First-principles data

With MACE-MPA-0 (machine-learned potential), we obtain for TiTaSiGe (Pmmm, No. 47) (-2% equibiaxial strain in (010)) a strain-induced change in total energy of 16.19 meV atom⁻¹ and an average in-plane stress (tensile positive) of -8.539 GPa.
Calculations on ordered In0.25Ga0.5Al0.25As (R3m, No. 160) (-3% uniaxial deformation along [0001], cell otherwise fixed) with PBE+D4 yield a strain-induced change in total energy of 9.277 meV atom⁻¹ and a uniaxial tensile stress (negative in compression) of -4.159 GPa.
Calculations on calcite-type GaBO3 (-2.4% equibiaxial strain in (0001)) with PET-MAD-S 1.6 (machine-learned potential) yield a strain-induced change in total energy of 16.84 meV atom⁻¹ and an average in-plane stress (tensile positive) of -13.53 GPa.
With PBEsol, we obtain for vacancy-ordered double perovskite Rb2SnCl6 (uniaxial [110] strain of +1.5%) a strain-induced change in total energy of 0.337 meV atom⁻¹ and a uniaxial tensile stress (negative in compression) of 0.242 GPa.
Calculations on ordered Si1.5Ge0.5C (Pmm2, No. 25) (-0.8% equibiaxial strain in (010)) with PET-OMat-S (machine-learned potential) yield a strain-induced change in total energy of 0.127 meV atom⁻¹ and an average in-plane stress (tensile positive) of 0.308 GPa.
With PBEsol, we obtain for a sheet of GeSe (-1.5% biaxial strain in its plane) a strain-induced change in total energy of 4.850 meV atom⁻¹ and a mean in-plane 2D stress (positive = tensile) of -1.235 N/m.
With SevenNet-0 (machine-learned potential), we obtain for ordered Mg0.75Zn0.25Te0.875Se0.125 (Imm2, No. 44) (-1.5% equibiaxial strain in (001)) a strain-induced change in total energy of 3.261 meV atom⁻¹ and an average in-plane stress (tensile positive) of -1.329 GPa.
Calculations on AlB3N4 (P-43m, No. 215) (uniaxial [111] strain of +4.5%) with PBE yield a strain-induced change in total energy of 25.58 meV atom⁻¹ and a uniaxial tensile stress (negative in compression) of 24.28 GPa.
Calculations on ordered Sn0.5Ge0.25Si0.25 (P-4m2, No. 115) (-0.5% equibiaxial strain in (001)) with PBE+D3 yield a strain-induced change in total energy of 0.374 meV atom⁻¹ and an average in-plane stress (tensile positive) of -0.434 GPa.
Calculations on Sc2InN3 (I4/mmm, No. 139) (uniaxial [110] strain of +0.75%) with MACE-MPA-0+D3(BJ) (machine-learned potential) yield a strain-induced change in total energy of 0.585 meV atom⁻¹ and a uniaxial tensile stress (negative in compression) of 2.100 GPa.
Calculations on SiGe11 (P3m1) (-1.5% uniaxial strain along [11-20]) with PBE yield a strain-induced change in total energy of 2.084 meV atom⁻¹ and a uniaxial tensile stress (negative in compression) of -1.848 GPa.
With PET-OMat-S (machine-learned potential), we obtain for MnFe3B4 (Pm, No. 6) (-2% equibiaxial strain in (001)) a strain-induced change in total energy of 9.145 meV atom⁻¹ and an average in-plane stress (tensile positive) of -9.114 GPa.
With PBEsol, we obtain for LiTaO3 (Cmcm) (-2% biaxial strain in the (100) plane) a strain-induced change in total energy of 7.534 meV atom⁻¹ and an average in-plane stress (tensile positive) of -4.254 GPa.
Calculations on HfWC2 (R-3m, No. 166) (+2% uniaxial deformation along [1-100], cell otherwise fixed) with MACE-MPA-0 (machine-learned potential) yield a strain-induced change in total energy of 7.719 meV atom⁻¹ and a uniaxial tensile stress (negative in compression) of 10.80 GPa.
With PBEsol, we obtain for rhombohedral perovskite BiAlO3 (uniaxial [0001] strain of +2.4%) a strain-induced change in total energy of 3.973 meV atom⁻¹ and a uniaxial tensile stress (negative in compression) of 5.063 GPa.
Calculations on NbTiSe3Te (P3m1) (-1.5% biaxial strain in the (0001) plane) with r2SCAN+rVV10 yield a strain-induced change in total energy of 6.216 meV atom⁻¹ and an average in-plane stress (tensile positive) of -2.704 GPa.
With PBEsol, we obtain for PbSnSSe (R3m, No. 160) (+1.6% equibiaxial strain in (0001)) a strain-induced change in total energy of 3.064 meV atom⁻¹ and an average in-plane stress (tensile positive) of 1.224 GPa.
Calculations on a sheet of MoSe2 (+0.5% biaxial strain in its plane) with RPBE yield a strain-induced change in total energy of 0.597 meV atom⁻¹ and a mean in-plane 2D stress (positive = tensile) of 0.592 N/m.
Calculations on 2H-Ag (+1.5% equibiaxial strain in (11-20)) with rVV10 (remark: doubtful) yield a strain-induced change in total energy of 3.605 meV atom⁻¹.
With PET-OMAD-S (machine-learned potential), we obtain for ordered Sn0.2Si0.3Ge0.5 (Imm2, No. 44) (+1% equibiaxial strain in (001)) a strain-induced change in total energy of 1.436 meV atom⁻¹ and an average in-plane stress (tensile positive) of 0.947 GPa.
With LDA, we obtain for antiperovskite MnFe3N (-3% uniaxial deformation along [110], cell otherwise fixed) (remark: doubtful) a strain-induced change in total energy of 9.884 meV atom⁻¹ and a uniaxial tensile stress (negative in compression) of -6.411 GPa.
With PET-OMAD-S+D3(BJ) (machine-learned potential), we obtain for GaAlO3 (R32, No. 155) (uniaxial [0001] strain of +3.6%) a strain-induced change in total energy of 11.45 meV atom⁻¹ and a uniaxial tensile stress (negative in compression) of 11.55 GPa.
With PET-OMAD-S+D3(BJ) (machine-learned potential), we obtain for MgSnO2 (Imma) (-2.4% uniaxial strain along [010]) a strain-induced change in total energy of 5.855 meV atom⁻¹ and a uniaxial tensile stress (negative in compression) of -5.042 GPa.
Calculations on Ge2Bi2Te5 (R3m, No. 160) (uniaxial [1-100] strain of -1.5%) with rev-vdW-DF2 yield a strain-induced change in total energy of 1.237 meV atom⁻¹ and a uniaxial tensile stress (negative in compression) of -0.808 GPa.
With PBEsol, we obtain for CoFe (Cmm2, No. 35) ((010) biaxial strain, ε∥ = +4.5%, ε⊥ = 0) (remark: doubtful) a strain-induced change in total energy of 61.46 meV atom⁻¹.
With MACE-MPA-0 (machine-learned potential), we obtain for monoclinic ZnWO4 (+1.5% uniaxial deformation along [100], cell otherwise fixed) a strain-induced change in total energy of 1.559 meV atom⁻¹ and a uniaxial tensile stress (negative in compression) of 2.818 GPa.
With rigid-ion Morse (force field), we obtain for ferroelectric orthorhombic ZrO2 ((100) biaxial strain, ε∥ = -3.6%, ε⊥ = 0) a strain-induced change in total energy of 64.61 meV atom⁻¹ and an average in-plane stress (tensile positive) of -26.74 GPa.
With PBEsol, we obtain for ordered Hg0.5Zn0.5S (P3m1, No. 156) ((10-10) biaxial strain, ε∥ = +1%, ε⊥ = 0) a strain-induced change in total energy of 1.935 meV atom⁻¹ and an average in-plane stress (tensile positive) of 1.515 GPa.
With SevenNet-0 (machine-learned potential), we obtain for ordered ScGa0.5Al0.5O3 (P-6m2, No. 187) (-1.2% equibiaxial strain in (11-20)) a strain-induced change in total energy of 2.749 meV atom⁻¹ and an average in-plane stress (tensile positive) of -3.339 GPa.
Calculations on hexagonal close-packed Ru ((0001) biaxial strain, ε∥ = +1%, ε⊥ = 0) with PET-OMat-S (machine-learned potential) yield a strain-induced change in total energy of 6.041 meV atom⁻¹ and an average in-plane stress (tensile positive) of 6.800 GPa.
With EAM (force field), we obtain for CoPd (R-3m, No. 166) (+1.5% equibiaxial strain in (10-10)) a strain-induced change in total energy of 4.914 meV atom⁻¹ and an average in-plane stress (tensile positive) of 3.926 GPa.
With PBE, we obtain for BeZnO2 (P3m1, No. 156) (uniaxial [1-100] strain of -0.5%) a strain-induced change in total energy of 0.136 meV atom⁻¹ and a uniaxial tensile stress (negative in compression) of -0.766 GPa.